We ran MACE-MPA-0+D3(BJ) (machine-learned potential) on an As_Sb center in ordered InP₀.₇₅Sb₀.₂₅ (Amm2) (1 out of 4) and found that its substitution energy is -0.44 eV.
When a Mn_Cu center in delafossite YCuO₂ (R3̄m) (1 out of 7) is calculated with r²SCAN+rVV10, the substitution energy is -0.51 eV.